DFT results

Task: estimate the PET-OMat-S (machine-learned potential) result for B2 FeCo in No. 221.
Answer: E_f -0.06 eV atom⁻¹

Q: What does RPA@r²SCAN give for TeAsF in No. 156?
A: The E_f is -0.77 eV atom⁻¹.

Q: What does HSE06+D3(BJ) give for Rh2IrP3I5Cl in No. 8?
A: The E_f is -0.64 eV atom⁻¹.

Task: estimate the HSE06 result for C5Si3 in Pm.
Answer: E_f 0.13 eV atom⁻¹

Q: What does r2SCAN give for Zr2TaNb5O12 in P1?
A: The E_f is -2.88 eV atom⁻¹.

Task: estimate the RPA@r²SCAN result for MoP in No. 63.
Answer: E_f -0.34 eV atom⁻¹

Task: estimate the PET-OMat-S (machine-learned potential) result for Cs2Pb2I5Br in Amm2.
Answer: E_f -1.20 eV atom⁻¹

Q: What does RPA@r²SCAN give for AsGaO2S in P4mm?
A: The E_f is -1.11 eV atom⁻¹.

Task: estimate the MS-PBEl result for Ga2In3P3Sb2 in No. 160 (remark: doubtful: it includes the strain energy of another functional's geometry).
Answer: E_f -0.11 eV atom⁻¹

Task: estimate the r2SCAN result for InZnNO in No. 26.
Answer: E_f -0.81 eV atom⁻¹

Q: What does HSE06 give for SbTe5 in No. 10?
A: The E_f is 0.03 eV atom⁻¹.

Q: What does PET-OMat-S (machine-learned potential) give for Pt5Fe in No. 65?
A: The E_f is -0.16 eV atom⁻¹.